Calculated properties

| formula | symmetry | system | method | result |
|---|---|---|---|---|
| NiCr2O7 | Cmcm | - | r²SCAN+U | energy of formation -1.54 eV/atom |
| rhombohedral MoO₃ | R3c | - | r²SCAN | net moment 0.00 μB/atom |
| tetragonal InLa₂H | P4/nmm | - | LDA | shear modulus 22 GPa; Young's modulus 58 GPa |
| orthorhombic NiLi₂O₂ | Immm | temperature: 300 | Boltzmann equation in PET-MAD, on a structure that the potential relaxed and DFT didn't | share of the lattice thermal conductivity that is tunnelling between modes at 300 K by the Boltzmann equation in a learned potential 0.86 %; share of the heat-carrying phonons' scattering that is by four-phonon collisions at 300 K by the Boltzmann equation in a learned potential 8.2 %; free path beyond which half of the heat is carried at 300 K by the Boltzmann equation in a learned potential 38.1 nm; lattice thermal conductivity along a at 300 K by the Boltzmann equation in a learned potential 14.44 W/(m K); lattice thermal conductivity along b at 300 K by the Boltzmann equation in a learned potential 50.65 W/(m K); lattice thermal conductivity along c at 300 K by the Boltzmann equation in a learned potential 18.93 W/(m K) |